DFT results

We ran LAK ΔSCF on r2SCAN geometries on a Ga atom (with a share of the trapped electrons; neighbours O at 1.78, 1.92 and 2.02 Å; nearest metal Ga at 2.34 Å; 3.4 Å from the defect) at interstitial H (charge -1; as a hydroxyl; nearest metals Ga at 2.5 Å, In at 2.7 Å, In at 3.0 Å, In at 3.0 Å and In at 3.3 Å) in a-In–Ga–Zn–O with cation ratio In:Ga:Zn = 3:1:1 (remark: not checked against measurements; a learned potential made the glass; it may ionize in a larger cell; metals trap two of the electrons, and in HSE06 such forms are almost never as stable as charge +1; includes a lasting rearrangement of the glass; without the cell's charged background, about 0.2 eV higher per unit of positive charge) and found that its Ga 2p core-level binding energy shift relative to the Ga average in the defect-free film is -0.94 eV.
We ran HSE06 on r2SCAN+rVV10 geometries on polar orthorhombic (Pca21) ZrO2 with La on 3.12% of the cation sites and F on 1.56% of the anion sites (cell relaxed to zero stress, single Zr31LaO63F SQS, lowest-energy polarization inversion path found with no imposed uniformity, 32 f.u.) (remark: not checked against measurements; its saddle is one of uniform reversal) and found that its polarization switching barrier is 36.2 meV per formula unit.